Calculated properties

| Crystal | System | Functional | Remark | Result |
|---|---|---|---|---|
| interstitial H defect in the near-interface region of an amorphous Al2O3/monolayer WSe2 stack | 0.4 Å inside 1L WSe2 from interface #2, 1 O neighbours at charge +1, 2 Al neighbours at charge -1 | TASK | one site in one model; its depth differs with its charge; the same calculation in HSE06 missed its lab check | transition level above valence band of monolayer WSe2 (+1/-1) 1.05 eV |
| V_W near the a-HfO2/1L-WSe2 interface | 3.2 Å into the 2D WSe2 monolayer from interface 1, 6 Se nearest neighbours | TASK | one site in one model; a metastable level in HSE06; the carrier is trapped on other atoms nearby; not converged with the cell's size; the same calculation in HSE06 missed its lab check | transition level above valence band of monolayer WSe2 (-2/-3) 1.24 eV |